Simulation summary

Crystal  Symmetry  System  Functional  Result
Cd6S2Se3Te  #157  (10-10) surface, 19.3 Å thick film  hybrid DFT (HSE06)  calculated smallest direct gap 2.050 eV
Al3Ga2As5  #5  neutral antisite As on the Al sublattice (As_Al) (site 2 of 2), 40 atoms/cell  DFT (r2SCAN)  calculated widest gap near the Fermi level 0.739 eV; calculated gap between filled and empty levels 0.734 eV